r²SCAN gives ScW3Re [#160] a volume of 16 Å³/atom.
r²SCAN gives Ba11AlSb3As6 [#45] a volume of 37 Å³/atom.